1. Bi4CuRh4SnIr3Te3Se8 (R3, no. 146), temperature: 600, bands: hse06, carriers: electrons, doping: 19: strained cells' stresses (r2SCAN+rVV10) input longitudinal modulus for the AMSET calculation 202 GPa
2. PmMgIr (P2_1/m, no. 11): r2SCAN meta-GGA electrical resistivity due to phonon scattering at 300 K in the direction of highest conductivity, calculated with r²SCAN 24.67 μΩ cm
3. CsBaBi (Pnma, no. 62), temperature: 300: Boltzmann equation in r2SCAN mean phonon thermal conductivity at 300 K calculated with the r2SCAN functional 0.65 W/(m·K), smallest eigenvalue of the κL tensor at 300 K (r2SCAN-BTE) 0.49 W/(m·K), κL anisotropy (max/min) at 300 K from the r²SCAN phonon BTE 1.67, mean relative spectral width of the phonon modes at 300 K from Boltzmann transport theory at the r²SCAN level 2.13 %, r2SCAN BTE coherent share of κ_lat at 300 K 9.20 %
4. Ca2AuBi (P2_1/m, no. 11): r2SCAN meta-GGA shear modulus G 27 GPa, modulus of elasticity in tension 66 GPa
5. SnAsP (Pbam, no. 55): r2SCAN+rVV10 formation enthalpy -0.02 eV/atom
6. SrLa2Se2S2 (Pnma, no. 62): HSE06 hybrid DFT formation enthalpy -2.29 eV/atom
7. Li63Al8N8 (P3m1, no. 156): r2SCAN meta-GGA volume per atom 18.7 Å³/atom
8. LiCo2Si (Fm-3m, no. 225), spin-orbit: if heavy: r2SCAN meta-GGA lowest principal value of ρe-ph at 300 K from r2SCAN with any correction for spin-orbit interaction 3.63 μΩ cm, resistivity along the most resistive direction divided by that along the least resistive (r²SCAN, any spin-orbit correction included) 1.00, ρph(77 K) from Ziman's formula (r2SCAN, with any SOC correction) 0.30 μΩ cm, phonon-limited TCR at 300 K (r2SCAN, including any SOC correction) 0.415 % per K, Drude relaxation time at 300 K (r2SCAN, with any spin-orbit correction) 41.1 fs, ħω_p (r2SCAN, incl. any SOC correction) 5.72 eV
9. MgTaVCoIr2Sb3 (Cm, no. 8): r2SCAN meta-GGA volume per atom 18.7 Å³/atom
10. K4AgPO4 (P2_1/m, no. 11), carriers: holes: HSE06 hybrid DFT (remark: or more) minimum vertical separation between the two highest valence bands near the VBM (HSE06) 3.00 eV
11. LaOTe (P4/nmm, no. 129): DFT-LDA volume per atom 21.9 Å³/atom
12. (O2)NbF6 (Immm), (110) surface: r2SCAN+rVV10 (remark: perhaps lowered by a distortion) surface energy σ 0.17 J/m²